Calculated properties

| Formula | Symmetry | Theory | Lowest optical phonon at the zone centre (negative if imaginary) [cm⁻¹] | Resistivity from phonons at 300 K (in the basal plane) [μΩ cm] | Resistivity from phonons at 300 K (along c) [μΩ cm] | Electron-phonon coupling constant λ | Electrons' mean free path at 300 K [nm] |
|---|---|---|---|---|---|---|---|
| PdRh2Mg6 | P-3m1, no. 164 | GGA-PBEsol | 80.91 | 6.337 | 9.236 | 0.140 | 26.11 |